Simulation summary

PBE+D3(BJ) run on Sb2S3 (R-3m, no. 166), 2D form, N = 2 layers finished: E_vac − E_VBM = 5.59 eV
PW91 run on T2-MgAl2C2(10-11) surface (P-3m1, no. 164), thickness t = 7.9 Å finished: E_vac − E_VBM = 3.59 eV
LDA run on wurtzite GaN (P63mc), (10-10) surface, 11.2 Å film finished: E_vac − E_VBM = 6.01 eV; vs measured: GaN (P63mc): ionisation energy = 7.5 eV (p-type; sum of electron affinity and band gap)
revPBE run on zinc-blende ZnSe(110) surface, thickness t = 9.8 Å finished: E_vac − E_VBM = 5.48 eV; vs measured: ionisation energy = 6.82 eV ((110) face, photothreshold)
PBE run on 1T-HfSe2 (P-3m1, no. 164), 2D form, N = 4 layers finished: E_vac − E_VBM = 5.44 eV
PBEsol run on MoS2, S_Mo⁰ defect in a sheet, 36-atom simulation cell finished: E_vac − E_VBM = 5.64 eV
PBEsol run on SnSi3(010) surface (Fmm2, no. 42), H-terminated 14.4 Å slab finished: E_vac − E_VBM = 4.35 eV
PBEsol run on HfSnS4, 2D form finished: E_vac − E_VBM = 6.60 eV